Simulation summary

We ran LAK on r²SCAN geometries on a Ga atom (bonded to 4 O; 2.82 Å from the defect) at an O vacancy holding two H (charge 0; as two H on metals; the missing O was bonded to 2 Ga and 1 Zn; nearest metals Ga at 1.8 Å, Ga at 2.4 Å, Zn at 2.6 Å, Ga at 3.0 Å and Ga at 3.6 Å) in amorphous InGaZnO_x (In/Ga/Zn molar ratio 1/4/1) (remark: such values missed their lab check; a learned potential made the glass; includes a lasting rearrangement of the glass) and found that its ⁷¹Ga quadrupole coupling C_Q (eQV_zz/h) is -16.2 MHz.